DFT results

4H-SiC in P63mc, Si on C's site next to interstitial O, 4H polytype, charge +1, spin 1/2, on the quasi-cubic site of C, about C1 symmetry, nucleus: O with 3 Si at 1.63 to 1.96 Å, part of the defect, 1.63 Å from the atom with the most spin by r2SCAN on HSE06 geometries (remark: this charge is never the stable one) => electric quadrupole interaction constant eQV_zz/h of O-17 5.39 MHz, N↑ − N↓ in the atom's Voronoi cell 0.082 electrons
HfO2 in Pca21, Al on Hf's site next to N on O's site, charge -1, spin 1/2, on the O site with 3 Hf at a mean 2.10 Å, about C1 symmetry, nucleus: O with 1 Al at 1.99 Å and 2 Hf at 2.01 to 2.12 Å, 2.63 Å from the atom with the most spin by r2SCAN on HSE06 geometries (remark: the electron may be partly the host's own; the sign means little, as η is near 1) => electric quadrupole interaction constant eQV_zz/h of O-17 1.49 MHz
monoclinic zirconium oxide in P2<sub>1</sub>/c, defect pair of Zr-site Y and Zr-site La, charge -1, spin 1/2, about C1 symmetry, nucleus: O with 1 O at 2.14 Å, 3 Zr at 2.21 to 2.25 Å and 1 Y at 2.48 Å, 2.14 Å from the atom with the most spin by r2SCAN on HSE06 geometries (remark: this charge is never the stable one) => electric quadrupole interaction constant eQV_zz/h of O-17 -5.80 MHz, N↑ − N↓ in the atom's Voronoi cell 0.385 electrons
tetragonal zirconium orthosilicate in I4<sub>1</sub>/amd, defect pair of H at an interstitial site and H at an interstitial site, charge +1, spin 1/2, about C1 symmetry, nucleus: O with 1 Si at 1.61 Å and 2 Zr at 2.16 to 2.21 Å, 2.16 Å from the atom with the most spin by PBEsol on HSE06 geometries (remark: this charge is never the stable one; the sign means little, as η is near 1) => electric quadrupole interaction constant eQV_zz/h of O-17 -2.51 MHz
beta-gallia, Ga-site Pd, charge -1, spin 1, on the Ga site with 6 O at a mean 2.00 Å, about Cs symmetry, nucleus: O with 2 Ga at 1.80 to 1.89 Å and 1 Pd at 2.16 Å, 2.16 Å from the atom with the most spin, mean of 2 alike by r2SCAN on HSE06 geometries => electric quadrupole interaction constant eQV_zz/h of O-17 4.34 MHz, N↑ − N↓ in the atom's Voronoi cell 0.108 electrons
cubic magnesia in Fm-3m, defect pair of an O monovacancy and Mg-site Na, charge 0, spin 1/2, about C4v symmetry, nucleus: O with 6 Mg at 2.09 to 2.14 Å, 3.67 Å from the atom with the most spin, mean of 4 alike by PBEsol on HSE06 geometries (remark: the sign means little, as η is near 1) => electric quadrupole interaction constant eQV_zz/h of O-17 -0.57 MHz
α-Al2O3 in R-3c, Zn on Al's site next to interstitial Cu, charge +1, spin 1/2, about C1 symmetry, nucleus: O with 3 Al at 1.85 to 2.03 Å, 1 Cu at 1.96 Å and 1 Zn at 2.13 Å, 1.96 Å from the atom with the most spin by DD-PBE0 on HSE06 geometries (remark: the sign means little, as η is near 1) => electric quadrupole interaction constant eQV_zz/h of O-17 -1.60 MHz
quartz (silicon dioxide) in P3<sub>2</sub>21, defect pair of Na at an interstitial site and Si-site Al, charge +1, spin 1/2, about C1 symmetry, nucleus: O with 1 Si at 1.68 Å and 1 Al at 1.81 Å, with the most spin by r2SCAN on HSE06 geometries (remark: HSE06, which gave the structure, may spread the hole too far) => electric quadrupole interaction constant eQV_zz/h of O-17 -7.71 MHz, N↑ − N↓ in the atom's Voronoi cell 0.533 electrons
ordered Hf<sub>0.5</sub>Zr<sub>0.5</sub>O<sub>2</sub> in Pc, O-site S, polar orthorhombic phase, Hf and Zr in alternate (001) planes, charge +1, spin 1/2, on the O site with 2 Hf and 1 Zr at a mean 2.11 Å, about C1 symmetry, nucleus: O with 2 Zr at 2.14 to 2.28 Å and 2 Hf at 2.15 to 2.30 Å, 2.75 Å from the atom with the most spin by r2SCAN on HSE06 geometries (remark: this charge is never the stable one) => electric quadrupole interaction constant eQV_zz/h of O-17 1.06 MHz, N↑ − N↓ in the atom's Voronoi cell 0.060 electrons
tetragonal SrTiO3 in I4/mcm, Ru on Ti's site, charge +1, spin 3/2, about C1 symmetry, nucleus: O with 1 Ru at 1.90 Å, 1 Ti at 2.09 Å and 2 Sr at 2.72 Å, 1.9 Å from the atom with the most spin by r2SCAN on HSE06 geometries (remark: some of the distortion may be the host's own) => electric quadrupole interaction constant eQV_zz/h of O-17 -4.16 MHz, N↑ − N↓ in the atom's Voronoi cell 0.185 electrons
rutile SnO2 in P42/mnm, Rh on Sn's site, charge +1, spin 1, about D2h symmetry, nucleus: O with 1 Rh at 1.96 Å and 2 Sn at 2.10 to 2.13 Å, 1.96 Å from the atom with the most spin, mean of 4 alike by DD-PBE0 on HSE06 geometries (remark: the sign means little, as η is near 1) => electric quadrupole interaction constant eQV_zz/h of O-17 5.36 MHz
tetragonal hafnium orthosilicate in I4<sub>1</sub>/amd, defect pair of H at an interstitial site and a Si-on-Hf antisite, charge 0, spin 1/2, about C1 symmetry, nucleus: O with 1 Si at 1.61 Å and 1 Hf at 2.15 Å, 2.54 Å from the atom with the most spin by r2SCAN on HSE06 geometries (remark: this charge is never the stable one; the sign means little, as η is near 1) => electric quadrupole interaction constant eQV_zz/h of O-17 -2.24 MHz